Simulation summary

Q: What does DFT-LDA give for a Sb dopant on a Sn site in GeSi2C2Sn (space group I-4m2) (sublattice concentration 1/5)?
A: The N(E) within ~0.4 eV of E_F is 0.103 states/eV per atom.

Q: What does DFT-LDA give for a neutral Sn-site vacancy in Pt2SnSe6 (space group P-3m1) (36 atoms per supercell)?
A: The N(E) within ~0.4 eV of E_F is 0.382 states/eV per atom.

Q: What does DFT (PBE) give for a neutral Si-site vacancy (next to 5 Si, 2 Ta and 3 W) in WTaSi4 (space group C2/m) (36 atoms per supercell)?
A: The N(E) within ~0.4 eV of E_F is 0.326 states/eV per atom.

Q: What does DFT (PBEsol) give for Ti2WHf2C5 (space group R3m)?
A: The N(E) within ~0.4 eV of E_F is 0.240 states/eV per atom.

Q: What does PBE+D3(BJ) give for an As dopant on a S site (site 3 of 3) in ZrHfS3Te (space group P3m1) (3.7% As doping)?
A: The N(E) within ~0.4 eV of E_F is 0.171 states/eV per atom.

Task: estimate the r2SCAN meta-GGA result for TaTiC (space group Imma) (remark: doubtful: the average over energy may be far from the value at the Fermi level itself, and can even change the other way).
Answer: N(E) within ~0.4 eV of E_F 0.589 states/eV per atom

Q: What does DFT (PBE) give for an Au dopant on a Pd site in PdPtSi2 (space group Pmn2_1) (sublattice concentration 1/8)?
A: The N(E) within ~0.4 eV of E_F is 0.295 states/eV per atom.

Q: What does r2SCAN meta-GGA give for Y2HfB6 (space group R-3m)?
A: The N(E) within ~0.4 eV of E_F is 0.249 states/eV per atom, the modulus of rigidity (Hill average) is 189.3 GPa, the Young's modulus (Voigt–Reuss–Hill average) is 428.7 GPa, the ω_max(Γ) of the simulation cell is 741.3 cm^-1, the ΔH_mix relative to YB2 (P6/mmm) and HfB2 (P6/mmm) is 43.12 meV per atom and the polycrystalline Poisson's ratio ν (Hill average) is 0.132.

Q: What does DFT (PBE) give for a Pd dopant on a Ru site (next to 8 Al and 2 Co) in Al8CuCoRu2 (space group P4/mmm) (sublattice concentration 1/8)?
A: The N(E) within ~0.4 eV of E_F is 0.395 states/eV per atom.

Q: What does r2SCAN meta-GGA give for the (100) face of NiPtGe2 (space group Pmn2_1) (film thickness 7.2 Å)?
A: The N(E) within ~0.4 eV of E_F is 0.492 states/eV per atom.

Task: estimate the r²SCAN+rVV10 result for a neutral W-on-Ge antisite in tungsten digermanide (WGe2) (space group I4/mmm) (27 atoms per supercell).
Answer: N(E) within ~0.4 eV of E_F 0.309 states/eV per atom

Task: estimate the r2SCAN meta-GGA result for a C dopant on a N site in tungsten mononitride (WN) (space group P6_3mc) (sublattice concentration 1/18).
Answer: N(E) within ~0.4 eV of E_F 0.623 states/eV per atom

Task: estimate the rev-vdW-DF2 result for neutral interstitial H in Zr4HfC2N3 (space group Cm) (30 atoms per supercell).
Answer: N(E) within ~0.4 eV of E_F 0.253 states/eV per atom

Q: What does vdW-DF2 give for Ta5NbC6 (space group Pmmm)?
A: The N(E) within ~0.4 eV of E_F is 0.344 states/eV per atom.

Q: What does DFT-LDA give for cadmium oxide (CdO) (space group P4_2/mmc)?
A: The N(E) within ~0.4 eV of E_F is 0.122 states/eV per atom.

Task: estimate the DFT-LDA result for an As dopant on a Si site in Ta4C3Si (space group P6_3/mmc) (25% As doping).
Answer: N(E) within ~0.4 eV of E_F 0.351 states/eV per atom

Q: What does SCAN give for a Zn dopant on a Cu site in Al6CuAg (space group Pmmm) (sublattice concentration 1/4) (remark: doubtful)?
A: The N(E) within ~0.4 eV of E_F is 0.294 states/eV per atom.

Task: estimate the r²SCAN+D4 result for a Ba dopant on a La site in Al6La (space group P4/nbm) (sublattice concentration 1/4).
Answer: N(E) within ~0.4 eV of E_F 0.273 states/eV per atom

Q: What does DFT (PBEsol) give for Ge substituting for Al (next to 8 Al, 1 Nb and 3 Ti) in TiNbAl6 (space group C2/m) (1 in 18)?
A: The N(E) within ~0.4 eV of E_F is 0.276 states/eV per atom.

Q: What does DFT (PBE) give for CaPt5 (space group P6/mmm)?
A: The N(E) within ~0.4 eV of E_F is 0.657 states/eV per atom.

Task: estimate the r2SCAN meta-GGA result for a B dopant on a C site (next to 2 Hf and 4 Ti) in Ti2Hf4C3N3 (space group C2/m) (16.7% B doping).
Answer: N(E) within ~0.4 eV of E_F 0.232 states/eV per atom

Task: estimate the DFT (PBEsol) result for a neutral Pd-on-Pt antisite in L12 Pd3Pt (space group Pm-3m) (32-atom cell).
Answer: N(E) within ~0.4 eV of E_F 1.563 states/eV per atom

Task: estimate the PBE+D3(BJ) result for neutral interstitial C in beta-titanium trichloride (space group P6_3/mcm) (24 atoms per supercell).
Answer: N(E) within ~0.4 eV of E_F 0.395 states/eV per atom, total magnetic moment per cell 0.003 Bohr magnetons and maximum local spin moment 0.002 Bohr magnetons

Task: estimate the LAK result for Pd4CaBaAs4 (space group I4/mmm).
Answer: N(E) within ~0.4 eV of E_F 0.347 states/eV per atom

Q: What does DFT (PBEsol) give for F substituting for O in marcasite LiO2 (space group Pnnm) (1 in 16) (remark: doubtful)?
A: The N(E) within ~0.4 eV of E_F is 0.536 states/eV per atom.

Task: estimate the DFT (PBE) result for AlIn2P2Sb (space group I4mm).
Answer: N(E) within ~0.4 eV of E_F 0.327 states/eV per atom

Q: What does DFT (PBEsol) give for a neutral native N interstitial in Hf2MgN3I (space group P4/mmm) (28 atoms per supercell)?
A: The N(E) within ~0.4 eV of E_F is 0.123 states/eV per atom.

Task: estimate the DFT (PBEsol) result for a C dopant on a B site (9-fold site) in Ta3B4 (space group Immm) (sublattice concentration 1/20).
Answer: N(E) within ~0.4 eV of E_F 0.281 states/eV per atom

Q: What does DFT-LDA give for PtAg (space group P4/mmm) (remark: doubtful)?
A: The N(E) within ~0.4 eV of E_F is 0.693 states/eV per atom.

Task: estimate the DFT (PBE) result for a neutral W-site vacancy in MoW2Ge2Si4 (space group Imm2) (27 atoms per supercell).
Answer: N(E) within ~0.4 eV of E_F 0.182 states/eV per atom

Task: estimate the rev-vdW-DF2 result for NbTiCN (space group P4/mmm).
Answer: N(E) within ~0.4 eV of E_F 0.404 states/eV per atom

Task: estimate the PBE+D3(BJ) result for a neutral vanadium-site vacancy in VMoS4 (space group P-3m1) (48 atoms per supercell).
Answer: N(E) within ~0.4 eV of E_F 0.285 states/eV per atom, near-E_F spin polarization -10.88 %, total magnetic moment per cell 2.891 Bohr magnetons and maximum local spin moment 0.598 Bohr magnetons